Simulation summary

trigonal LaY$_{2}$Ga$_{6}$ [P$\bar{3}$1m, no. 162], Ge$_\text{Ga}$, 1 in 18 by DFT-HSE06 → density of states N(E) averaged over approximately E$_{F}$ ± 0.4 eV 0.325 states/eV per atom
hexagonal LaCu$_{2}$Ga$_{3}$ [P6/mmm, no. 191], Hg$_\text{Ga}$, 1 in 18 by DFT-HSE06 → density of states N(E) averaged over approximately E$_{F}$ ± 0.4 eV 0.261 states/eV per atom
monoclinic TiMo$_{8}$ [C2/m, no. 12], (100) slab, 12.0 Å film by DFT-PBEsol → surface energy γ 3.37 J m⁻²
trigonal SbSeCl [P3m1, no. 156] by HSE12 → calculated direct band gap 1.654 eV
orthorhombic SrNbO$_{3}$ [Pnma, no. 62], (100) slab, 8.5 Å film by DFT-HSE06 → density of states N(E) averaged over approximately E$_{F}$ ± 0.2 eV 0.283 states/eV per atom
trigonal LaRh$_{2}$O$_{6}$ [P$\bar{3}$1m, no. 162] by SOGGA → magnetization M 0.28 μB per atom
tetragonal BaPt$_{4}$In$_{6}$ [I$\bar{4}$2m, no. 121], (001) slab, 14.9 Å film by r2SCAN+SOC → density of states N(E) averaged over approximately E$_{F}$ ± 0.2 eV 0.471 states/eV per atom
orthorhombic CaSn$_{4}$Se$_{5}$ [Immm, no. 71], Vac$_\text{Sn}$[0] (site 2 of 2), 30-atom cell, from the pure elements by DFT-r2SCAN → energy of formation 0.62 eV